Simulation summary

formula & space group & functional & result \\
\hline
Li$_2$SbAsS$_4$ & Imma & HSE06 & theoretical E$_g$^dir 2.06 eV; theoretical E$_g$ (with SOC) 1.63 eV; theoretical direct gap E$_g$,dir with spin-orbit coupling included 2.02 eV \\
K$_2$SnAs$_2$S$_6$ & P$\bar{3}$ & r2SCAN+rVV10 & second-order elastic constant C$_{11}$ 86.2 GPa; second-order elastic constant C$_{12}$ 38.8 GPa; second-order elastic constant C$_{13}$ 10.8 GPa; second-order elastic constant C$_{33}$ 46.9 GPa; second-order elastic constant C$_{44}$ 12.5 GPa; second-order elastic constant C$_{14}$ 1.1 GPa \\
V$_2$Rh$_3$Pt$_3$ & Pmmm & r2SCAN & magnetic moment 0.14 Bohr magnetons per atom \\
Ti$_2$NbBi & P4/mmm & r2SCAN & heat of formation -0.17 eV/atom \\